Within MACE-MPA-0 (machine-learned potential), Nb6Ta4MoTi (space group Imm2) is found to have a formation energy of -0.01 eV/atom.

Within r2SCAN meta-GGA, SrAuSbSe3 (space group P21/m) is found to have a D(E) averaged from about 0.4 eV below to about 0.4 eV above E_F of 0.082 states/eV per atom.

Te replacing Se in Ti3NSe (space group Cmcm) (1/6 substitution) was studied in r2SCAN meta-GGA, where its substitution energy equals 1.59 eV.

Within r2SCAN meta-GGA, Mg4Hf4CuAg3Zn4 (space group P-43m) is found to have an average volume per atom of 17.4 Å^3/atom.

Co9Se8 (space group I4/mmm) was studied in DFT (PBEsol), where its D(E) averaged from about 0.4 eV below to about 0.4 eV above E_F equals 0.533 states/eV per atom.

BaHCl2 (space group P2/m) was studied in DFT (PBEsol) (remark: doubtful), where its orientationally averaged effective hole mass (harmonic average) equals 1.281 m₀.

Within r²SCAN+rVV10, neutral Ag on the Zr site in CsRbAg2ZrTe4 (space group P2) (36-atom supercell, referenced to the pure elements) is found to have a formation enthalpy of 4.92 eV.

Ni replacing Co in Ru2CoCu2Al5 (space group P4mm) (1/4 substitution) was studied in r²SCAN+rVV10, where its spin polarization around the Fermi energy equals 0.29 % and its largest on-site spin moment equals 0.855 μ_B.

the γ-cuprous iodide (110) surface (space group F-43m) (t_film = 12.6 Å) was studied in PET-MAD-S 1.6 (machine-learned potential), where its E_surf equals 0.15 J/m².

Within r2SCAN meta-GGA, RuRhCoNi2 (space group Cm) is found to have an average bond length from Co to its 12 closest atoms of 2.577 angstrom and an average bond length from Ni to its 12 closest atoms of 2.577 angstrom.

FrCuCl3 (space group C2/c) was studied in r²SCAN+rVV10, where its largest on-site spin moment equals 0.582 μ_B.

Within DFT (PBEsol), a neutral Cs vacancy in Cs2Cu3SnF12 (space group R-3m) (36-atom cell) (remark: not the ground state; doubtful: the cell isn't fully relaxed) is found to have a net μ_spin per cell of 4.576 μ_B and a largest on-site spin moment of 0.621 μ_B.

Within DFT-LDA, Lu replacing Pd (site 1 of 2) in TiAl3-type Pd3In (x_Lu = 16.7%) is found to have a D(E) averaged from about 0.4 eV below to about 0.4 eV above E_F of 0.407 states/eV per atom.

Within DFT (PBEsol), a (100)-oriented film of Zr2Nb (thickness: approx. 8 Å) is found to have an electron work function of 3.40 eV.

Neutral Te on the Sb site (site 3 of 3) in a sheet of ScSbSe2Te (supercell of 30 atoms) was studied in DFT (PBEsol) (remark: doubtful), where its electron work function equals 4.24 eV.

Ta2CrCo (space group P4/mmm) was studied in HSEsol, where its D(E) averaged from about 0.4 eV below to about 0.4 eV above E_F equals 0.553 states/eV per atom.

Hg3SSe2 (space group Cc) was studied in r2SCAN meta-GGA (remark: doubtful), where its formation energy equals -0.22 eV/atom.

Pd5Se2 (space group P-1) was studied in DFT (PBEsol), where its D(E) averaged from about 0.4 eV below to about 0.4 eV above E_F equals 0.646 states/eV per atom.

Within DFT (PBEsol), SrCa3Zn (space group Cm) is found to have a formation energy of -0.06 eV/atom.

Within r2SCAN meta-GGA, the Cs2AuMnBr6 (100) surface (space group I4/mmm) (t_film = 11.6 Å) is found to have a valence band maximum below the vacuum level of 6.46 eV.

Within DFT (PBEsol), Nb4PdPt3Ge4 (space group Pm) is found to have a formation energy of -0.59 eV/atom.

Within PET-OMat-S (machine-learned potential), CsHgInCl6 (space group P312) is found to have an average volume per atom of 35.8 Å^3/atom.

Within r2SCAN meta-GGA, PtIn5 (space group P21/m) is found to have a cell length a of 4.229 angstrom, a length of lattice vector b of 8.424 angstrom, a c-axis length of 7.954 angstrom, a crystallographic density D_x of 9.052 g/cm^3, an average nearest-neighbor distance of 2.843 angstrom and a cell angle beta (conventional cell) of 95.10 degrees.

Ag replacing Cd in CdZn2S3 (space group Imm2) (1/5 substitution) was studied in DFT-LDA (remark: doubtful: it includes the strain energy of another functional's geometry), where its substitution energy equals 1.84 eV.

I replacing Br in vacancy-ordered double perovskite cesium hexabromotellurate (1/24 substitution) was studied in HSE06 hybrid DFT, where its substitution energy equals 0.42 eV.

the PtNi2Cu5 (100) surface (space group I4/mmm) (t_film = 3.6 Å) was studied in HSE06 hybrid DFT (remark: doubtful), where its electron work function equals 4.57 eV.

Pt substituting for Ni (site 2 of 6) in Ni6Au2Cu2In5 (space group P3m1) (1 in 18) was studied in HSE06 hybrid DFT, where its D(E) averaged from about 0.4 eV below to about 0.4 eV above E_F equals 0.364 states/eV per atom.

Within SCAN, InYGa (space group P-62m) is found to have a computed electronic band gap of 0.00 eV.

Within DFT (PBEsol), the HfTiCu (001) surface (space group P4/nmm) (t_film = 10.6 Å) is found to have a D(E) averaged from about 0.2 eV below to about 0.2 eV above E_F of 1.332 states/eV per atom.

The (001) surface of Hf3CoGa3 (space group C2/m) (12.4 Å film) was studied in r2SCAN meta-GGA, where its average nearest-neighbor distance equals 2.551 angstrom, its film thickness (nucleus to nucleus) equals 10.87 angstrom and its min. internuclear distance equals 2.342 angstrom.

In5GaAs2Sb4 (space group C2) was studied in PET-MAD-S 1.6+D3(BJ) (machine-learned potential), where its formation energy equals -0.24 eV/atom.

dicesium uranium hexabromide (Cs2UBr6) (space group Fm-3m) was studied in PBEsol+SOC, where its largest on-site spin moment equals 1.655 μ_B and its maximum absolute local orbital moment equals 3.262 μ_B.